DFT results

compound & symmetry & functional & computed smallest direct gap [eV] \\
\hline
P2S3 & P21/c & TASK & 2.866 \\